First-principles data

reactant complex (RC) for the ligand-exchange reaction AlHF2 + BH3 → AlH2F + BH2F in the gas phase, 2S+1 = 1; PBE0-D3(BJ)//ωB97X-D3(BJ) (remark: not checked against measurements); H(298 K) − ΣH(free reactants, 298 K): -163.5 kJ/mol
the product complex of the gas-phase ligand exchange GaF3 + Ga(CH3)3 → Ga(CH3)F2 + Ga(CH3)2F, singlet; r2SCAN-D4//ωB97X-D3(BJ) (remark: not checked against measurements); H(298 K) − ΣH(free reactants, 298 K): -254.0 kJ/mol
exit-channel complex of the protolysis RhF6(g) + HCOOH(g) → Rh(HCOO)F5(g) + HF(g), multiplicity = 4; r2SCAN-D4//ωB97X-D3(BJ) (remark: not checked against measurements); H(298 K) − ΣH(free reactants, 298 K): -40.9 kJ/mol
reactant complex of the gas-phase ligand exchange MoO2I2 + Al(N(CH3)2)3 → MoO2(N(CH3)2)I + Al(N(CH3)2)2I, 2S+1 = 1; ωB97M-V//ωB97X-D3(BJ) (remark: not checked against measurements); H(298 K) − ΣH(free reactants, 298 K): -119.5 kJ/mol
intermediate in the gas-phase exchange of ligands between VCl4 and AlH(CH3)2 to give VHCl3 and Al(CH3)2Cl, spin doublet, holding both the reactant bond and the product bond; r2SCAN-D4//ωB97X-D3(BJ) (remark: not checked against measurements); H(298 K) − ΣH(free reactants, 298 K): -97.5 kJ/mol
BBr3···CH3CH(CH3)OH precursor complex on the gas-phase protolysis pathway to BBr2OCH(CH3)2 + HBr, 2S+1 = 1; r2SCAN-D4//ωB97X-D3(BJ) (remark: not checked against measurements); H(298 K) − ΣH(free reactants, 298 K): -61.4 kJ/mol
reactant complex (RC) for the ligand-exchange reaction AlH2F + BH3 → AlH3 + BH2F in the gas phase, 2S+1 = 1; r2SCAN-D4//ωB97X-D3(BJ) (remark: not checked against measurements); H(298 K) − ΣH(free reactants, 298 K): -178.8 kJ/mol
reactant complex (RC) for the ligand-exchange reaction MoO2(C2H5)Cl + Zn(C2H5)2 → MoO2(C2H5)2 + Zn(C2H5)Cl in the gas phase, 2S+1 = 1; ωB97M-V//ωB97X-D3(BJ) (remark: not checked against measurements); H(298 K) − ΣH(free reactants, 298 K): -24.2 kJ/mol
Ti(CH3)Cl3···(CH3)3CNH2 reactant complex on the gas-phase protonolysis pathway to Ti((CH3)3CNH)Cl3 + CH4, 2S+1 = 1; PW6B95-D3(BJ)//ωB97X-D3(BJ) (remark: not checked against measurements); H(298 K) − ΣH(free reactants, 298 K): -57.8 kJ/mol
reactant complex of the gas-phase protolysis Pt(CH3O)(MeCp)(CH3)2 + CH3OH → Pt(CH3O)2(MeCp)(CH3) + CH4, 2S+1 = 1; r2SCAN-D4//ωB97X-D3(BJ) (remark: not checked against measurements); H(298 K) − ΣH(free reactants, 298 K): -45.3 kJ/mol
RuF5···HN(CH3)2 reactant complex on the gas-phase protonolysis pathway to Ru(N(CH3)2)F4 + HF, multiplicity = 4; r2SCAN-D4//ωB97X-D3(BJ) (remark: not checked against measurements); H(298 K) − ΣH(free reactants, 298 K): -248.1 kJ/mol
the product complex of the gas-phase protolysis Ti(N(CH3)2)2Cl2 + N2H4 → Ti(N(CH3)2)(NH2NH)Cl2 + HN(CH3)2, singlet; PW6B95-D3(BJ)//ωB97X-D3(BJ) (remark: not checked against measurements); H(298 K) − ΣH(free reactants, 298 K): -78.0 kJ/mol
product complex of the gas-phase protolysis Pt(CH3)3Cp + N2H4 → Pt(NH2NH)(CH3)3 + CpH, 2S+1 = 1; PBE0-D3(BJ)//ωB97X-D3(BJ) (remark: not checked against measurements); H(298 K) − ΣH(free reactants, 298 K): 64.9 kJ/mol
gas-phase Cu(acac)2···(CH3)3CNH2 reactant complex for protolysis to Cu((CH3)3CNH)(acac) + acetylacetone, doublet; Hacac: acetylacetone (enol), acac: acetylacetonate; PBE0-D3(BJ)//ωB97X-D3(BJ) (remark: not checked against measurements); H(298 K) − ΣH(free reactants, 298 K): -50.7 kJ/mol
reactant complex (RC) for the ligand-exchange reaction Sn(CH3)4 + AlCl3 → Sn(CH3)3Cl + Al(CH3)Cl2 in the gas phase, 2S+1 = 1; r2SCAN-D4//ωB97X-D3(BJ) (remark: not checked against measurements); H(298 K) − ΣH(free reactants, 298 K): -48.3 kJ/mol
MoO2(NH2)Br···NH3 precursor complex on the gas-phase protolysis pathway to MoO2(NH2)2 + HBr, 2S+1 = 1; PW6B95-D3(BJ)//ωB97X-D3(BJ) (remark: not checked against measurements); H(298 K) − ΣH(free reactants, 298 K): -52.1 kJ/mol